1. amorphous InGaZnO4, O vacancy (charge +1; the missing O was bonded to 2 In and 2 Zn; nearest metals In at 2.1 Å, Zn at 2.4 Å, In at 2.4 Å, Zn at 2.8 Å and Zn at 3.8 Å): HSE06 (remark: not checked against measurements; a learned potential made the glass; it may ionize in a larger cell) energy measured from the midpoint of the two neighbouring charge states' energies (never thermodynamically stable if positive) 0.73 eV
2. α-cristobalite SiO2(101) with 4.9 single silanols per nm², band of the bend of NH bonded to Hf and N (mixed with the twist of NH2 bonded to Hf and N; the higher in wavenumber of 2 such; one mode per cell) at the reacting site after the step O-HfCl3* + N2H4 → O-HfCl2(NHNH2)* + HCl (earlier: HfCl4 binds at O-H and loses Cl as HCl), 1.6 nm² cell: r²SCAN+rVV10 (remark: the product may have lower forms) weight of the assigned motion in the band 65 %